Calculated properties

- Cs2NdSmSe4 in P2/m, monoclinic: HSE06 (remark: 4f levels left out) calculated Eg (direct) 2.55 eV
- Rb3Li2PdF9 in P-3m1, trigonal: r²SCAN ab-plane hole mass 3.7 m_e
- Li4Co2OF7 in Pc: r2SCAN+U closest Co–O contact distance 1.74 Å, closest Li–F contact distance 1.89 Å
- Li2ScInS4 in P2/m, monoclinic: r²SCAN DOS effective mass md* of the conduction band 1.0 m_e, effective conduction band density of states (300 K) 2.5e+19 cm⁻³, energy difference between the first and second conduction bands 0.99 eV, hole eff. mass 0.99 m_e, valence-band density-of-states effective mass 4.3 m_e, 300 K effective density of valence-band states NV 2.2e+20 cm⁻³